We ran PBEsol on the (110) surface of Zr2Ni2GaSb (I-42d) (10.5 Å film) and found that its work function is 3.9 eV.
When the (101) facet of Pd5Zn4Al (#123) (d_slab = 9.0 Å) is calculated with SG4, the work function is 4.2 eV.
When a sheet of HfSnS2Te2 (P2/m) (1 layer) is calculated with r2SCAN+D3(BJ) (remark: doubtful), the work function is 5.4 eV.
We ran r2SCAN on the (100) surface of Ba4LaO5 (I4) (12.8 Å film) and found that its work function is 2.4 eV.
We ran HSE06 on the (100) facet of Hf2CoSn (#11) (d_slab = 5.4 Å) and found that its work function is 4.2 eV.
When the (100) facet of MgScZr (#129) (d_slab = 8.0 Å) is calculated with HISS, the work function is 3.2 eV.
When the (100) surface of ZrTiAs (I4/mmm) (5.6 Å film) is calculated with LDA, the work function is 4.0 eV.
When the (11-20) facet of ScZrCu4Ga2 (#187) (d_slab = 6.2 Å) is calculated with PBEsol, the work function is 4.5 eV.
We ran PBEsol on the (100) facet of MgLaPd2Zn (#119) (d_slab = 6.0 Å) and found that its work function is 3.7 eV.
When the (100) surface of NiCu5 (C2/m) (3.8 Å film) is calculated with LDA, the work function is 4.6 eV.
We ran r2SCAN on the (11-20) facet of Rh3NiAl6 (#156) (d_slab = 4.1 Å) and found that its work function is 4.6 eV.
We ran r2SCAN on the (11-20) facet of Sc2CuGa3 (#156) (d_slab = 10.5 Å) and found that its work function is 4.3 eV.
When the (110) facet of LaCoPdP2 (#129) (d_slab = 6.2 Å) is calculated with HSE06, the work function is 4.0 eV.
We ran PBEsol on a (010) film of Mg2Zn3Al2 (about 10 Å thick (on the ordered crystal's own axes), with Cd for the outermost Mg) and found that its work function is 4.4 eV.
When the (101) facet of Nb5VW4 (#123) (d_slab = 9.4 Å) is calculated with HSE06, the work function is 3.8 eV.
When the (10-10) surface of Mg6PtAg2 (P-3m1) (16.2 Å film) is calculated with PBEsol (remark: doubtful: the cells may differ in a second way, such as a distortion that only some of them made, so their differences needn't come from the stated change), the work function is 3.7 eV.
When the (11-20) facet of PdNi3In6 (#156) (d_slab = 8.8 Å) is calculated with r2SCAN, the work function is 4.4 eV.
When the (0001) surface of hcp Ba (P63/mmc) (14.2 Å film) is calculated with PBEsol, the work function is 2.4 eV. Experiment gives Ba (Im-3m) a work function of 2.5 eV (approximate value, photoelectric).
We ran r2SCAN+rVV10 on a nanosheet of HfMoSn3Se10 (#8) (1-layer slab) (remark: doubtful) and found that its work function is 5.6 eV.
We ran HSE12 on the (110) facet of Nb3Ir4Zn (#123) (d_slab = 8.1 Å) and found that its work function is 4.6 eV.
We ran r2SCAN on the (100) facet of Zr5TiC6 (#12) (d_slab = 20.8 Å) (remark: doubtful) and found that its work function is 4.0 eV.
We ran PBEsol on a thin film exposing the (110) face of TaPd2Zn (approx. thickness 8 Å, Rh instead of the outermost Pd) and found that its work function is 4.7 eV.
When the (110) facet of SnTe3 (#123) (d_slab = 15.7 Å) is calculated with r2SCAN+rVV10 (remark: doubtful), the work function is 4.7 eV.
When the (101) facet of Ti4FeRh (#123) (d_slab = 11.4 Å) is calculated with PBEsol, the work function is 3.4 eV.
When the (11-20) facet of CrRu3 (#187) (d_slab = 6.7 Å) is calculated with PBEsol, the work function is 4.5 eV.
We ran r2SCAN on a thin film exposing the (11-20) face of ScMoC2 (roughly 8 angstroms thick, using the ordered phase's crystallographic axes, outermost scandium atoms replaced by hafnium) (remark: doubtful) and found that its work function is 3.9 eV.
When the (100) facet of MoRu (#5) (d_slab = 10.5 Å) is calculated with vdW-DF-cx, the work function is 4.0 eV.
When the (010) facet of Ti3C2N (#71) (d_slab = 10.6 Å) is calculated with PBEsol, the work function is 3.8 eV.
When a thin film exposing the (010) face of Sc3Sb2Te (approx. thickness: 12 Å, orientation: {110} (parent cubic basis), substitution: As for outermost Sb) is calculated with r2SCAN, the work function is 3.7 eV.
We ran r2SCAN+SOC on the (001) facet of Mg4PdBi (#15) (d_slab = 7.9 Å) and found that its work function is 3.8 eV.
We ran mBEEF on the (0001) facet of Au2In3 (#194) (d_slab = 13.2 Å) and found that its work function is 4.0 eV.
When the (11-20) facet of InSbSe2 (#166) (d_slab = 6.2 Å) is calculated with r2SCAN, the work function is 3.9 eV.